| compound | method | result |
|---|---|---|
| boron impurity occupying silicon site 1 in plane 3, surrounded by 4 Si, at an amorphous Ti₀.₅₀Si₀.₅₀ contact on silicon (sample 17) | r2SCAN (our DFT code, unrelaxed) | bulk-to-site segregation energy -0.646 eV; n-SBH change 0.500 eV |
| substitutional In on Si site 4 (1 Ti and 4 Si neighbors) in layer 2 of the a-Ti₀.₅₀Si₀.₅₀/Si interface (sample 19) | r2SCAN (VASP, relaxed) | bulk-to-site segregation energy -1.13 eV; n-SBH change 0.318 eV; volume expansion caused by the dopant 7.42 Å3 |
| Si-site As at the junction of amorphous Ti₀.₅₀(Si,Ge)0.50 with Si₀.₅Ge₀.₅ (sample no. 15, layer 1, site no. 1, local environment: 3 Ge, 1 Si) | r2SCAN (our DFT code, on VASP's structure) | bulk-to-site segregation energy -0.864 eV; n-SBH change -0.407 eV |
| B for Ge in plane 3 (site 3, with 1 Ti, 1 Ge and 2 Si as neighbours) at a contact of amorphous Ti0.62(Si,Ge)0.38 on Si0.5Ge0.5, sample 3 | PET-MAD (a learned potential, unrelaxed) | bulk-to-site segregation energy 0.441 eV |